{"formula": "CuMnS4Ti", "sg": "#74", "xc": "r²SCAN", "plasma frequency [eV]": 1.50, "root-mean-square Fermi velocity [×10⁵ m/s]": 2.37, "figure of merit ρ_0λ [×10⁻¹⁶ Ω m²]": 57.0, "lowest free-carrier plasma energy [eV]": 1.31, "ħω_p (max) [eV]": 1.67, "electrical resistivity times electron mean free path (ρ·λ) for transport along the best axis [×10⁻¹⁶ Ω m²]": 47.8}
{"formula": "B2Ca2CoFe", "sg": "#115", "xc": "r2SCAN+rVV10", "plasma frequency [eV]": 1.88, "root-mean-square Fermi velocity [×10⁵ m/s]": 1.99, "figure of merit ρ_0λ [×10⁻¹⁶ Ω m²]": 30.8, "lowest free-carrier plasma energy [eV]": 1.47, "ħω_p (max) [eV]": 2.05, "electrical resistivity times electron mean free path (ρ·λ) for transport along the best axis [×10⁻¹⁶ Ω m²]": 26.0}
{"formula": "Y3Pt2Ga7", "sg": "Cmmm", "xc": "r²SCAN", "plasma frequency [eV]": 4.38, "root-mean-square Fermi velocity [×10⁵ m/s]": 6.30, "figure of merit ρ_0λ [×10⁻¹⁶ Ω m²]": 17.2, "lowest free-carrier plasma energy [eV]": 2.57, "ħω_p (max) [eV]": 5.07, "electrical resistivity times electron mean free path (ρ·λ) for transport along the best axis [×10⁻¹⁶ Ω m²]": 13.1}
{"formula": "Ga2SnZn2", "sg": "#139", "xc": "r²SCAN", "plasma frequency [eV]": 8.81, "root-mean-square Fermi velocity [×10⁵ m/s]": 12.6, "figure of merit ρ_0λ [×10⁻¹⁶ Ω m²]": 8.51, "lowest free-carrier plasma energy [eV]": 6.87, "ħω_p (max) [eV]": 9.63, "electrical resistivity times electron mean free path (ρ·λ) for transport along the best axis [×10⁻¹⁶ Ω m²]": 7.32}